DFT results

With r2SCAN+rVV10, we obtain for Ga$_2$S$_3$ in R$\bar{3}$m a shear modulus of 27 GPa and a Young's modulus of 68 GPa. Calculations on MgCd$_4$Te$_5$ in I$\bar{4}$ with r²SCAN yield a density of 5.29 g/cm³, an energy above competing phases of 1 meV/atom and a cohesive energy of 2.40 eV/atom. With r²SCAN, we obtain for Co2P2O7 in C2/m a largest atomic moment of 2.58 μB, a magnetisation of 0.00 T and a lead of parallel spins over the best other order of -3.2 meV per magnetic atom. With r2SCAN+rVV10, we obtain for NaMnCl$_4$ in C2/c a magnetic moment of 0.0 μB/atom.